rVV10 predicts that Ge substituting for In in Cu2InBi2Se2O4 [I4/mmm] (1 in 4) has a unit cell dimension a of 3.884 Å, a c-axis length of 24.95 Å, a mean distance between the dopant and its 8 nearest neighbours of 2.309 Å and a relative change in volume per atom of -0.591 %.

DFT-r2SCAN gives Hf3Ti4TaN8 [R-3m, No. 166] a unit cell dimension a of 6.202 Å and a c-axis length of 15.08 Å.

r2SCAN+rVV10 gives Sn2SSe [R3m, No. 160] a unit cell dimension a of 3.948 Å and a c-axis length of 24.78 Å.

DFT-r2SCAN gives P replacing C (site 1 of 2) in Nb4GaC3 [P6_3/mmc, No. 194] (4.17% P substitution) a unit cell dimension a of 3.171 Å, a c-axis length of 23.98 Å, a mean distance between the dopant and its 6 nearest neighbours of 2.413 Å and a relative change in volume per atom of 1.328 %.

DFT-r2SCAN gives Hf substituting for Sc in Cs2ScCl5 [P4/mmm] (1 in 4) a unit cell dimension a of 7.511 Å, a c-axis length of 5.032 Å, a mean distance between the dopant and its 6 nearest neighbours of 2.471 Å and a relative change in volume per atom of 0.034 %.

DFT-r2SCAN gives Tl replacing In in Rh3In [I4/mmm, No. 139] (1-in-8 replacement) a unit cell dimension a of 3.965 Å, a c-axis length of 7.695 Å, a mean distance between the dopant and its 12 nearest neighbours of 2.798 Å and a relative change in volume per atom of 0.396 %.

DFT-r2SCAN predicts that Li replacing Zn in ZnSiN2 [I-42d, No. 122] (1-in-8 replacement) has a unit cell dimension a of 4.441 Å, a c-axis length of 8.288 Å, a mean distance between the dopant and its 4 nearest neighbours of 2.073 Å and a relative change in volume per atom of -0.092 %.

r2SCAN+rVV10 predicts that Bi replacing Mo (site 2 of 2) in TiMo2TaSe8 [Pmm2, No. 25] (1-in-8 replacement) has a unit cell dimension a of 3.429 Å, a cell length b of 12.92 Å, a c-axis length of 5.954 Å, a mean distance between the dopant and its 6 nearest neighbours of 2.830 Å and a relative change in volume per atom of 2.805 %.